Al self-diffusion along the Σ3 (111)[1-10] symmetric tilt grain boundary in fcc Al by DFT (PBEsol) (remark: the same calculation in r2SCAN missed its lab check) => migration barrier of the Al vacancy (along [1-10]) 0.59 eV, migration barrier of the Al vacancy (along [11-2]) 0.59 eV, migration barrier of the Al self-interstitial (along [1-10]) 0.11 eV, migration barrier of the Al self-interstitial (along [11-2]) 0.11 eV
Al self-diffusion along the coincidence interface of Al(111) with Ti-terminated TiN(111), periodic interface cell with 13:12 surface cells, 16.1° between the lattices, TiN strain -1.7% × -1.7% by DFT (r2SCAN) (remark: this method missed its lab check; an idealized interface) => migration barrier of the Al vacancy (along [-101]) 0.48 eV, migration barrier of the Al vacancy (along [1-21]) 0.48 eV, migration barrier of the Al self-interstitial (along [-101]) 0.34 eV, migration barrier of the Al self-interstitial (along [1-21]) 0.34 eV